| Formula | Space group | Case | Theory | Remark | Result |
|---|---|---|---|---|---|
| CsPrS₂ | R-3m, No. 166 | - | r2SCAN+rVV10 | 4f moments left out | net spin moment 0.00 Bohr magnetons per atom |
| Hf₂B₂N | R-3m, No. 166 | - | r²SCAN | - | shear elastic modulus 217 GPa; Young's modulus 511 GPa |
| HfGeO₄ (hafnium germanate) | I4₁/amd, No. 141 | temperature: 300 | r²SCAN | - | κph ∥ c (300 K, BTE, r2SCAN) 14.31 W m⁻¹ K⁻¹; lattice heat conductivity over linear thermal expansivity (λ_lat/α) at 300 K with the r2SCAN functional 4.68 MW/m |
| WMnB₂ | Amm2, No. 38 | - | r²SCAN | - | shear elastic modulus 199 GPa; Young's modulus 482 GPa |
| Al2Sn2O7 | Fd-3m | - | r²SCAN | - | heat of formation -2.23 eV atom⁻¹ |
| Nb2V4O9 | P-3c1 | - | r2SCAN+U | - | mean atomic volume 11.1 A^3/atom |
| TiRe₄N₃(0001) slab | P6₃/mmc, No. 194 | - | r²SCAN | - | work function φ 5.73 eV |
| Ca₃SnSe₂S₂ | P4/mmm, No. 123 | - | r2SCAN+rVV10 | - | net spin moment 0.00 Bohr magnetons per atom |
| Ca4Sc3N5 | P-3m1 | - | r²SCAN | - | line resistivity at 8 nm linewidth and 300 K (square cross-section, r2SCAN with any spin-orbit coupling correction) 25.2 μΩ-cm; Drude relaxation time at 300 K (r2SCAN, with any spin-orbit correction) 143.8 fs; ρph(77 K) from Ziman's formula (r2SCAN, with any SOC correction) 0.39 μΩ-cm; ħω_p (r2SCAN, incl. any SOC correction) 2.43 eV; r2SCAN phonon-limited temperature coefficient of resistivity α at 300 K with any correction for spin-orbit coupling 0.442 % per K; electrical resistivity anisotropy ratio (max/min) 198.67 |
| ScAsSe₃ | Pnma, No. 62 | - | r2SCAN+rVV10 | - | crystallographic density Dx 4.78 g/cm^3; E_hull (compound itself excluded from the hull) 25 meV/atom; crystal binding energy relative to isolated atoms 4.11 eV atom⁻¹ |
| ZnBeSi₂N₄ | I-4, No. 82 | - | r²SCAN | - | heat of formation -1.13 eV atom⁻¹ |
| CuVO2 | R-3m | temperature: 300 | Boltzmann equation in PET-OMat, on a structure that the potential relaxed and DFT didn't | - | mean phonon thermal conductivity κph at 300 K from the Peierls-Boltzmann equation with a learned interatomic potential 16.52 W m⁻¹ K⁻¹; largest principal value of the lattice thermal conductivity tensor at 300 K (machine learning interatomic potential, phonon BTE) 23.55 W m⁻¹ K⁻¹; lattice thermal conductivity along the least conductive direction at 300 K (BTE, machine-learned potential) 13.01 W m⁻¹ K⁻¹; ratio of largest to smallest principal lattice thermal conductivity at 300 K from the phonon Boltzmann equation with a machine-learnt potential 1.81; isotopically pure mean κL at 300 K (MLIP, BTE) 16.64 W m⁻¹ K⁻¹; MLIP-BTE average phonon linewidth normalized by frequency at 300 K 5.51 % |
| CdMn₅Al₄As₄Se₆ | Pm, No. 6 | - | Boltzmann equation in r2SCAN | - | Wigner coherence term as a fraction of the total lattice thermal conductivity at 300 K (r2SCAN, Boltzmann transport) 2.28 %; mode-averaged phonon linewidth normalized by frequency at 300 K with the r2SCAN meta-GGA 1.1 % |
| KBa₁₁Ru₄H₂₄O₃F | P4/m, No. 83 | - | r²SCAN | - | shear elastic modulus 28 GPa; Young's modulus 73 GPa |
| 3R-niobium(IV) sulfide(0001) slab | R3m, No. 160 | - | r2SCAN+rVV10 | - | E_surf 0.20 J/m^2 |
| Ag2HPO4 | Pmn21 | - | r²SCAN | - | theoretical minimum direct band gap 1.51 eV |
| Ta₂Nb₆O(001) slab | I4/mmm, No. 139 | - | r²SCAN | - | work function φ 3.35 eV |
| NaGe3P3 | Pmc21 | - | HSE | - | theoretical minimum direct band gap 2.14 eV |
| La2W2O9 | I213 | - | r²SCAN | - | crystallographic density Dx 7.75 g/cm^3; E_hull (compound itself excluded from the hull) 29 meV/atom; crystal binding energy relative to isolated atoms 6.80 eV atom⁻¹ |
| Dy₂O₃ (dysprosium(III) oxide) | R-3c, No. 167 | temperature: 300 | Boltzmann equation in r2SCAN | - | average κL at 300 K (BTE, r2SCAN) 12.71 W m⁻¹ K⁻¹; smallest principal value of the lattice thermal conductivity tensor at 300 K calculated with the r²SCAN functional 11.7 W m⁻¹ K⁻¹; highest-to-lowest directional ratio of lattice thermal conductivity κl at 300 K obtained by solving the BTE with r2SCAN force constants 1.13; mean relative phonon linewidth at 300 K (BTE, r2SCAN) 1.90 %; Wigner coherence term as a fraction of the total lattice thermal conductivity at 300 K (r2SCAN, Boltzmann transport) 2.00 % |
| Ba₃PdSc₂O₇ | P4/mmm, No. 123 | - | r²SCAN | - | B0 115 GPa |
| ScRu₂Sb(210) slab | Fm-3m, No. 225 | - | GGA-PBEsol | - | E_surf 2.26 J/m^2 |
| Ca4FeO5 | C2/m | - | PBEsol+U | without LO-TO splitting | maximum zone-center phonon frequency (no LO-TO splitting) 471 cm-1 |
| LuAgMgTe3 | R3m | temperature: 300 | Boltzmann equation in r2SCAN | - | average κL at 300 K (BTE, r2SCAN) 1.04 W m⁻¹ K⁻¹; lattice thermal conductivity along the least conductive direction at 300 K (BTE, r2SCAN) 0.81 W m⁻¹ K⁻¹; highest-to-lowest directional ratio of lattice thermal conductivity κl at 300 K obtained by solving the BTE with r2SCAN force constants 1.44; mean relative phonon linewidth at 300 K (BTE, r2SCAN) 7.97 %; Wigner coherence term as a fraction of the total lattice thermal conductivity at 300 K (r2SCAN, Boltzmann transport) 11.01 % |